Formula, Space group, Case, Functional, Remark, Result
amorphous HfO2 with 6.7 OH per 100 Å² of surface, -, "MoOF4 adsorbed, 1.19 nm² cell, gas at 10 Pa", transition-state theory on optB88-vdW//r2SCAN+rVV10, not checked against measurements; includes a rearrangement of the surface; one patch of a glass that a learned potential made; the adsorbed molecule has a nearly broken bond, "log10 of the equilibrium fractional coverage by the intact molecule, ignoring reactions (250 °C) 0.0"
perovskite NaTaO3, -, "(001) film at -1% biaxial strain, space group Pnma, pseudocubic axes a ≤ b, single domain at 0 K and fixed strain", DFT-LDA, the same calculation in r2SCAN+rVV10 missed its lab check; the soft mode is very sensitive to the pseudopotentials, lowest principal static permittivity 79.7; middle principal static permittivity 87.5; highest principal static permittivity 171
"coherent, periodic (110) multilayer of perovskite-phase SrTiO3 and LaAlO3", -, "1 and 1 cation planes in turn, stress-free", HSE06 on r2SCAN+rVV10 geometries, not checked against measurements, energy relative to 0.5 perovskite SrTiO3 + 0.5 perovskite LaAlO3 80.0 meV per formula unit
inward diffusion of H at the Si-terminated tetragonal WSi2(112) surface, -, "1.2 H atoms/nm², from its most stable site up to 2.15 Å deep to that 2.15 to 4.3 Å deep, no tunneling", rev-vdW-DF2 + harmonic transition-state theory, not checked against measurements, log10 of the rate constant in s⁻¹ (200 °C) 9.0; log10 of the rate constant in s⁻¹ (300 °C) 9.7; log10 of the rate constant in s⁻¹ (400 °C) 10.2
reaction Ru(EtCp)(dmpd)* → Ru(CH3C(CH)CHC(CH2)CH3)(EtCp)* + H* on Ru(0001) precovered with 5.0 H per nm², -, "1.59 nm² cell, dmpd: 2,4-dimethylpentadienyl", optB88-vdW//rev-vdW-DF2, the same calculation in rev-vdW-DF2 missed its lab check on clean surfaces' barriers; the search may have missed a lower arrangement of the layer, "activation barrier from the adsorbed reactant 0.62 eV; energy of the transition state less that on the clean surface, both relative to the gas 0.11 eV"
interstitial hydrogen near the interfaces of SiO2 on the polar basal faces of 4H-SiC, -, "2.4 Å into the 4H-SiC from interface 2, the C face, (000-1), of 4H-SiC against SiO2, bonded to 1 C + 1 Si at charge +1, bonded to 1 C at charge -1", hybrid DFT (HSE06), one site in one model; this method missed its lab check, vertical level above valence band of 4H-SiC (charge 0 to -1) 2.71 eV; relaxation energy after the vertical transition (charge 0 to -1) 0.64 eV; vertical level above valence band of 4H-SiC (charge -1 to 0) 1.45 eV; relaxation energy after the vertical transition (charge -1 to 0) 0.63 eV; mass-weighted displacement ΔQ between the charge states (0/-1) 1.5 amu^½ Å
"ClF3 on O-capped TiN(111), one full O layer on the next layer's N sites", -, "coverage 1.08 per nm², reacted: split into FCl (unbound) and 2 × F (on Ti), 2 Cl-F bonds opened", rev-vdW-DF2, not checked against measurements; an idealized termination; other products may be lower, reactive adsorption energy from the gas (negative if exothermic) -6.38 eV
SiMe3Cl adsorbed on α-cristobalite SiO2(101) with 4.9 single silanols per nm², -, "coverage 0.61 per nm², intact", HSE06-D3//r2SCAN+rVV10, the same calculation in r2SCAN+rVV10 missed its lab check, adsorption energy (negative if bound) -0.66 eV
surface reaction C5H4(C2H5)* + O* → cyclo[C(CHCH3)CHCHCHCH]* + OH* on the (111) facet of Ni, -, -, harmonic transition-state theory on r2SCAN+rVV10//rev-vdW-DF2, "the same calculation in rev-vdW-DF2 missed its lab check on barriers; the barrier may be too low, as DFT didn't follow the whole path", "log10 of the forward rate constant in s⁻¹ (200 °C, per site at unit coverages) 5.4; log10 of the forward rate constant in s⁻¹ (300 °C, per site at unit coverages) 6.7; log10 of the forward rate constant in s⁻¹ (400 °C, per site at unit coverages) 7.6; log10 of the backward rate constant in s⁻¹ (300 °C, per site at unit coverages) 4.4"
pentatitanium trisilicide, "P6_3/mcm, no. 193", "vacancy-mediated Ru diffusion, on Ti's site, paired with a vacancy of Ti, rich limits set by the pure elements or spontaneous vacancies, ignoring other compounds", optB86b-vdW on r2SCAN geometries, the same calculation in r2SCAN missed its lab check; diffusion in real samples may be far faster, activation energy of diffusion with equilibrium vacancies (Ti-rich) 5.63 eV; activation energy of diffusion with equilibrium vacancies (Si-rich) 4.39 eV
elemental silicon, -, "complex formed by substitutional Au and H in an interstitial position, charge 0, spin 1, about Cs symmetry, nucleus: H with 1 Si at 1.69 Å and 1 Au at 1.71 Å, part of the defect, 1.71 Å from the atom with the most spin", r2SCAN on HSE06 geometries, the ground state is unsure, isotropic ¹H hyperfine coupling a -13.2 MHz; axial ¹H hyperfine coupling b (A∥ = a + 2b) 1.28 MHz; net spin on the atom (in its Voronoi cell) 0.046 electrons
Mg_Sn in free-standing monolayer 1T-SnSe2, -, -, hybrid DFT (HSE06), such values missed their lab check, transition level above valence band (+2/0) 0.22 eV; transition level below conduction band (+2/0) 1.30 eV; transition level relative to the vacuum level (+2/0) -6.36 eV; transition level above valence band (0/-2) 1.38 eV; transition level below conduction band (0/-2) 0.14 eV; transition level relative to the vacuum level (0/-2) -5.20 eV
"H2 adsorbed on bare θ-TaN(0001), ending in Ta", -, "coverage 1.12 per nm², reacted: split into 2 × H (on Ta), 1 H-H bond opened", vdW-DF2, "the surface is metastable, as it has a lower form", shortest bond from adsorbate H to surface Ta 2.03 Å
clean C54-TiSi2(001) surface, -, "reaction Ru(acac)2(CO)2 → Ru(acac)2(CO)* + CO* (with further changes of bonds; Ru(acac)2(CO)2 = bis(acetylacetonato)dicarbonylruthenium), 1.57 nm² cell, gas at 10 Pa", transition-state theory on r2SCAN+rVV10, "this method missed its lab check on sticking probabilities; a lower path may exist; a lower, reacted state exists; includes a rearrangement of the surface; other bonds change too; the adsorbed molecule has a nearly broken bond; the product can fall back, so it assumes a further step that takes 1 s; the slab has a lower form; with estimated vibrations", "log10 of the net rate per site in s⁻¹, ignoring competing reactions (150 °C) -14.4; log10 of the net rate per site in s⁻¹, ignoring competing reactions (250 °C) -11.0; log10 of the net rate per site in s⁻¹, ignoring competing reactions (350 °C) -9.1; log10 of the net rate per site in s⁻¹, ignoring competing reactions (450 °C) -7.8"
the reaction Al(C2H5)(CH3)* → Al(CH3)* + C2H5* on Al-terminated γ-TiAl(110), -, -, harmonic transition-state theory on optB88-vdW//rev-vdW-DF2, "the same calculation in rev-vdW-DF2 missed its lab check on barriers; no saddle, as the path falls straight to the products; a reactant or product has no intact minimum", "log10 of the backward rate constant in s⁻¹ (300 °C, per site at unit coverages) 10.7"
trigonally bonded (sp²) a-BN, -, "one N2 molecule, at one cell's bottleneck, in a ring of 9 B and 9 N atoms, centred 2.13 Å from the nearest atom of the undisturbed glass, closest contact N to N 2.48 Å", r2SCAN+rVV10, "not checked against measurements; the glass is a bond-switching model; for the intact gas, which may also react with the glass", "barrier to permeation (highest point of the easiest path through the glass, relative to the free gas) 1.17 eV; barrier to diffusion (highest point of the easiest path through the glass, relative to the lowest site) 1.31 eV; zero-point correction to the barrier to permeation 0.05 eV"